Computed values

| compound | space group | system | functional | remark | result | experimental value |
|---|---|---|---|---|---|---|
| Cd$_{2}$BeTe$_{3}$ | P2$_{1}$/c | - | HSE06 | - | HSE06 hole complexity factor 1.0; HSE06 hole effective mass along the lightest direction 0.46 mₑ; largest principal hole effective mass (HSE06) 0.85 mₑ; HSE06 minimum direct VB1–VB2 splitting near the VBM 0.02 eV; assured valence-band Fermi surface complexity factor N$_{v}$*K* from HSE06 1.0; assured HSE06 hole DOS effective mass 0.64 mₑ | - |
| Cu$_{2}$MgSnS$_{4}$ (copper magnesium tin sulfide) | I$\bar{4}$2m | - | r2SCAN+rVV10 | - | computed smallest valence-to-conduction band separation at the same k-point 0.62 eV | band gap 1.6 eV |
| Sr$_{9}$Ho$_{2}$Bi$_{2}$Se$_{9}$ | C2/m | - | r2SCAN | 4f moments left out | net spin moment 0.00 μ_B/atom | - |
| ZrV$_{17}$B$_{36}$ | P6/mmm | - | r2SCAN | - | formation energy per atom -0.77 eV per atom | - |
| Co9Ga8Sb2 | P-1 | - | r2SCAN | - | shear modulus 71 GPa; modulus of elasticity in tension 186 GPa | - |
| CaAg$_{2}$Sn$_{2}$Cl$_{8}$ | Pnn2 | - | r2SCAN+rVV10 | - | V/N 26.9 Å³ per atom | - |
| CrTaMo$_{2}$O$_{10}$ | P2$_{1}$/m | - | r2SCAN+U | - | net spin moment 0.00 μ_B/atom | - |
| CaYScTiO$_{6}$ | Pc | Sb atom occupying a Ti lattice site | the study of a defect in HSE06 (with r2SCAN's lattice and size correction) | - | HSE06 antimony donor ionization energy 0.57 eV; defect acceptor ionization energy E$_{A}$ − E$_{V}$ calculated with HSE06 4.81 eV; deepest defect energy level above the VBM or below the CBM, whichever is closer (DFT-HSE06) 0.57 eV | - |
| Co$_{3}$Ni | P6$_{3}$/mmc | (0001) slab | PET-MAD | - | machine learning force field (MLFF) energy of nondissociative H$_{2}$O adsorption at MLFF-relaxed geometries -0.55 eV | - |
| RhSbSe | P2$_{1}$3 | (110) slab | r2SCAN+rVV10 | - | specific surface energy 1.52 J m-2 | - |
| Mn$_{5}$Sc$_{3}$Ti$_{4}$O$_{16}$ | P2 | neutral O monovacancy | r2SCAN | - | change in total supercell magnetisation on introducing a vacancy 0.00 Bohr magnetons | - |
| Li$_{10}$Lu$_{10}$O$_{19}$ | P2$_{1}$/m | - | r2SCAN | - | computed band gap 2.09 eV | - |
| SrY$_{3}$O$_{5}$ | Cmcm | - | r2SCAN+rVV10 | - | formation energy per atom -3.52 eV per atom | - |
| Hf$_{3}$Nb$_{2}$Sb$_{3}$ | I4cm | - | r2SCAN | - | net spin moment 0.00 μ_B/atom | - |
| Ag$_{6}$Mn$_{5}$PoF$_{36}$ | P1 | - | r2SCAN+U | - | formation energy per atom -2.05 eV per atom | - |
| NaReO$_{4}$ (sodium perrhenate) | I4$_{1}$/a | - | r2SCAN | - | bulk modulus B$_{0}$ 32 GPa | - |